| formula | system | method | remark | ¹¹⁵In NQCC (C_Q) [MHz] |
|---|---|---|---|---|
| low-density amorphous InGaZnO₄ (5.24 g/cm³) | In atom (bonded to 4 O; 3.84 Å from the defect) at an O vacancy holding two H (charge 0; as two H on metals; the missing O was bonded to 2 Ga and 1 Zn; nearest metals Ga at 1.9 Å, Zn at 2.1 Å, Ga at 2.2 Å, In at 3.4 Å and Ga at 3.7 Å) | LAK on r2SCAN geometries | such values missed their lab check, which had only other elements; a learned potential made the glass | 344 |